thermal ALD of MoSi2 on Si-terminated tetragonal MoSi2(112) from MoI4, then SiH3Cl, doses: 10 Pa for 2 s then 100 Pa for 10 s, with 5 s purges by a mean-field microkinetic model on RPBE//rev-vdW-DF2 (worse than guessing on published processes) (remark: this model missed its lab check; growth from the precursor alone may be false; some by-products' volatility is assumed; unlimited, CVD-like growth from an endless supply of gas, off the film's composition; not yet steady) -> net growth per cycle of molybdenum at a deposition temperature of 300 °C 0.33 atoms/nm², net growth per cycle of silicon at a deposition temperature of 300 °C 0.00 atoms/nm²
three-reactant thermal ALD of molybdenum on the Mo(110) facet, with a Mo(CO)6 dose, then a CH3CH2I dose, then a H2 dose, doses: 10 Pa for 2 s then 100 Pa for 10 s then 100 Pa for 10 s, with 5 s purges by a mean-field microkinetic model on r2SCAN+rVV10//rev-vdW-DF2 (worse than guessing on published processes) (remark: this model missed its lab check; the model has no sink for the precursor's carbon, so any that stays limits growth; saturation is unsure, as dense layers rebuild the surface; unlimited, CVD-like growth from an endless supply of gas, with solid C favoured) -> net growth per cycle of molybdenum at a deposition temperature of 200 °C 1.6 atoms/nm², net growth per cycle of molybdenum at a deposition temperature of 300 °C 240 atoms/nm²
thermal AB-cycle ALD of Mo3Si (A = MoF5, B = Si3H8) on Si-terminated Mo3Si(110), doses: 10 Pa for 2 s then 100 Pa for 10 s, with 5 s purges by a mean-field microkinetic model on RPBE//rev-vdW-DF2 (worse than guessing on published processes) (remark: this model missed its lab check; growth from the precursor alone may be false; some by-products' volatility is assumed; saturation is unsure, as dense layers rebuild the surface; self-limited growth, off the film's composition; the amount may depend on the film's assumed reach) -> net growth per cycle of molybdenum at a deposition temperature of 200 °C 2.6 atoms/nm², net growth per cycle of silicon at a deposition temperature of 200 °C 5.3 atoms/nm², net growth per cycle of molybdenum at a deposition temperature of 300 °C 7.2 atoms/nm², net growth per cycle of silicon at a deposition temperature of 300 °C 14 atoms/nm², net growth per cycle of molybdenum at a deposition temperature of 400 °C 6.6 atoms/nm², net growth per cycle of silicon at a deposition temperature of 400 °C 13 atoms/nm²